Computed values

amorphous InGaZnO4, Zn atom (bonded to 4 O at 1.94 to 2.07 Å), defect-free, quenched sample 6 by r2SCAN (remark: such values missed their lab check; a learned potential made the glass) → quadrupole coupling C_Q of ⁶⁷Zn 39.7 MHz, field-gradient asymmetry η 0.35